Calculated properties

formula	space group	functional	maximum spin magnetic moment on a single atom [μB]
NaMgCuF6	P312	DFT-HSE06	1.304